First-principles data

According to r2SCAN, YN2 (C2/c, monoclinic) has a mean distance from the Y site to its 10 nearest neighbours of 2.571 Å.